Crystal, Space group, System, Theory, Result
Lu2O2Se, P63/mmc, N on O's site, the study of a defect in DD-RSH-CAM (with r2SCAN+rVV10's lattice and size correction), "defect's donor level by DD-RSH-CAM, below the conduction-band bottom 3.38 eV; defect's acceptor level by DD-RSH-CAM, above the valence-band top 0.51 eV; defect's deepest level by DD-RSH-CAM, from the nearer band edge 0.51 eV"
Ti3N2, C2/m, -, r²SCAN, density 5.05 g/cm³; energy above competing phases 5 meV/atom; cohesive energy 6.40 eV/atom; states at Fermi level 0.55 per eV per atom
Mo2 Os3 Si1, "P6₃/mmc, No. 194", -, LDA, shear modulus 96 GPa; Young's modulus 262 GPa
Ca1 Pd1 Te1, "F-43m, No. 216", -, r2SCAN+rVV10, magnetic moment 0.00 μB/atom
N16 Sc7 Ta8, "R-3m, No. 166", -, r²SCAN, formation energy -1.67 eV/atom
Rb8Zn8Mo12O47(O2), P1, -, r²SCAN, shear modulus 22 GPa; Young's modulus 54 GPa
Mg1 O2 Rb2, "P4₂/mbc, No. 135", -, HSE06, calculated band gap 2.61 eV
Os1 Ru1 Si4, "Cmce, No. 64", -, r²SCAN, volume 14.0 Å³/atom
Sn3 Th3 Y2, "P6₃/mcm, No. 193", -, r²SCAN, calculated band gap 0.00 eV
MgAgAs-type LuPtSb, -, -, HSE06, calculated band gap 0.42 eV
(102) Ba2 Cu2 La1 O9 Ta1 surface, "P4/mmm, No. 123", -, r²SCAN, surface energy 1.13 J/m2
Ga4 W1, "Im-3m, No. 229", -, r²SCAN, formation energy -0.09 eV/atom
In2 K1 Na1 Pb3 Th1, "Pmm2, No. 25", -, r²SCAN, formation energy -0.28 eV/atom
C2 Mo1 V1, "P6₃/mmc, No. 194", -, r²SCAN, calculated band gap 0.00 eV
(11-2) Mn1 O6 Sc1 Sm2 surface, "P2₁/c, No. 14", on: anion, r2SCAN+U, adsorption energy of H on an anion -1.11 eV
Al18 As1 N17, "Fmm2, No. 42", -, r²SCAN, formation energy -1.46 eV/atom
(100) Pb1 Pd3 Sn5 surface, "P4/nmm, No. 129", -, r²SCAN, surface energy 0.61 J/m2
Cd2GaTaN4, I-4, -, r²SCAN, magnetic moment 0.00 μB/atom
Na2Sr5Ca4Sn3O4, Cmmm, (001) surface, r2SCAN+rVV10, surface energy 0.91 J/m2
LaPtIn, P-62m, "neutral In vacancy, In-rich", r²SCAN, formation energy 1.80 eV
Be4 Pd5 Se1, "I4/mmm, No. 139", -, PBEsol, volume 12.6 Å³/atom
Bi6 O8 S1, "R-3, No. 148", -, DD-RSH-CAM with spin-orbit coupling, calculated band gap 3.09 eV
Ge2 Mo3 Si4, "P4/nmm, No. 129", Hᵢ center, r²SCAN, binding energy of one added H atom -0.67 eV; volume that one added H atom takes up 2.6 Å³; change of the cell's net moment with one H atom added 0.00 μB
Ba9V4Sb2O24, P-3m1, neutral O vacancy, r²SCAN, change of the net moment by a vacancy 0.00 μB